First-principles data

formula & space group & system & theory & remark & result & lab value \\
\hline
Cu2WS2Se2 & - & nanosheet, +1.6% in-plane biaxial strain & PW91 & - & hole mass (harmonic mean over directions) 0.533 m_e & - \\
Ba3Mg2CdB3O9F3 & R3, rhombohedral & - & GGA-PBE & - & hole mass (harmonic mean over directions) 2.785 m_e & - \\
HfSnTe2Se2 & C2, monoclinic & - & r²SCAN & doubtful & hole mass (harmonic mean over directions) 0.687 m_e & - \\
zinc-blende GaP & - & (110) in-plane biaxial strain of +2%, no out-of-plane cell relaxation & revPBE & - & hole mass (harmonic mean over directions) 0.210 m_e & unstrained GaP (zincblende, F-43m): hole mass 0.5 m_e (300 K) \\
ordered In0.5Al0.5Sb & R3m, rhombohedral & biaxially strained by +1.5% in the (0001) plane & SCAN & - & hole mass (harmonic mean over directions) 0.072 m_e; energy relative to the unstrained cell 4.372 meV/atom; mean in-plane stress, positive in tension 1.566 GPa & - \\
ordered Hf0.75Zr0.25Se2 & P-1, triclinic & - & r2SCAN+D3(BJ) & - & hole mass (harmonic mean over directions) 0.325 m_e; energy relative to the C2/m order -0.037 meV/atom & - \\
InGaAlN3 & Cm, monoclinic & - & GGA-PBE & - & hole mass (harmonic mean over directions) 0.473 m_e & - \\
LaYAl2O6 & I-42m, tetragonal & under uniaxial strain of -1.2% in the [100] direction & GGA-PBEsol & - & hole mass (harmonic mean over directions) 0.986 m_e; energy relative to the unstrained cell 1.514 meV/atom; uniaxial stress, positive in tension -3.802 GPa & - \\
TlReS4 & I41/amd & at 3 GPa & GGA-PBE & - & hole mass (harmonic mean over directions) 0.546 m_e & - \\
ordered In0.5Ga0.5N & Cm, monoclinic & under uniaxial strain of +0.8% in the [100] direction & GLLB-SC & - & hole mass (harmonic mean over directions) 0.272 m_e & - \\
CaAsTe3 & R-3, rhombohedral & - & r2SCAN+D3(BJ)-ATM & doubtful & hole mass (harmonic mean over directions) 0.440 m_e & - \\
ZnGeCl6 & R-3, rhombohedral & - & WC & - & hole mass (harmonic mean over directions) 0.918 m_e & - \\
ordered Ge0.625Si0.375 & R3m, rhombohedral & under uniaxial strain of +2.25% in the [0001] direction & LAK & - & hole mass (harmonic mean over directions) 0.134 m_e & - \\
Y3Sc2InN6 & P2/m, monoclinic & under uniaxial strain of -0.75% in the [100] direction & GGA-PBEsol & - & hole mass (harmonic mean over directions) 0.453 m_e; energy relative to the unstrained cell 0.706 meV/atom; uniaxial stress, positive in tension -2.196 GPa & - \\
LiBiO3 & R-3c & on the lattice of LiNbO3 & r²SCAN & doubtful: two programs disagree under PBEsol & hole mass (harmonic mean over directions) 2.137 m_e & - \\
21R-SiC & - & under uniaxial strain of +4.5% in the [1-100] direction & GFN1-xTB (tight binding) & - & hole mass (harmonic mean over directions) 0.850 m_e & unstrained SiC (α, P63mc): hole mass 1 m_e (weighted average) \\
TiSiO4 & F-43m, cubic & - & GGA-PBEsol & doubtful & hole mass (harmonic mean over directions) 1.652 m_e & - \\
NaAl2NbO6 & P4mm, tetragonal & - & LDA & doubtful: it relaxed to a cell whose proportions differ from the given one's by over 8% & hole mass (harmonic mean over directions) 1.488 m_e & - \\
Li2TaNbO6 & R-3, rhombohedral & - & GGA-PBEsol & - & hole mass (harmonic mean over directions) 1.687 m_e & - \\
Mg2SnGeO6 & R3 & - & GGA-PBEsol & - & hole mass (harmonic mean over directions) 1.895 m_e & - \\
Cd3ICl5 & - & sheet & GGA-PBEsol & doubtful & hole mass (harmonic mean over directions) 1.246 m_e & - \\
NaLiTaNbO6 & C2, monoclinic & biaxially strained by +1% in the (100) plane & GGA-PBE & - & hole mass (harmonic mean over directions) 2.181 m_e; energy relative to the unstrained cell 0.918 meV/atom; mean in-plane stress, positive in tension 1.401 GPa & - \\
KAgO & I4/mmm, tetragonal & shear strain of +1.5% between the [110] and [001] directions & r²SCAN & doubtful & hole mass (harmonic mean over directions) 3.247 m_e & - \\
ordered Ge0.9Si0.1 & I-4m2, tetragonal & - & r²SCAN & - & hole mass (harmonic mean over directions) 0.074 m_e & - \\
SiSe2 & I-42d, tetragonal & - & GGA-PBEsol & doubtful & hole mass (harmonic mean over directions) 0.470 m_e & - \\
ordered Ga0.6Al0.4N & I-4m2, tetragonal & - & GGA-PBE & - & hole mass (harmonic mean over directions) 0.501 m_e & - \\
Ca3AsSb & Pmm2, orthorhombic & biaxially strained by +2% in the (001) plane & RPBE & doubtful & hole mass (harmonic mean over directions) 0.788 m_e & - \\
Na2S & P63/mmc & at 4 GPa & GGA-PBE & - & hole mass (harmonic mean over directions) 0.562 m_e & - \\
Ga4SeS3 & - & sheet, +1.6% uniaxial strain in its plane, at right angles to a shortest lattice vector, other dimensions held & r²SCAN & doubtful & hole mass (harmonic mean over directions) 3.902 m_e & - \\
1:2 ordered perovskite Ba3MgNb2O9 & - & 10 GPa & r²SCAN & doubtful & hole mass (harmonic mean over directions) 1.236 m_e & - \\
CdZn5O6 & Cm & +2.4% biaxial strain in the (100) plane, other dimensions held & AM05 & - & hole mass (harmonic mean over directions) 0.360 m_e; energy relative to the unstrained cell 12.61 meV/atom; mean in-plane stress, positive in tension 6.300 GPa & - \\
YGaAlN3 & Cm, monoclinic & - & GGA-PBEsol & - & hole mass (harmonic mean over directions) 1.286 m_e; energy relative to the Cc order 0.791 meV/atom & - \\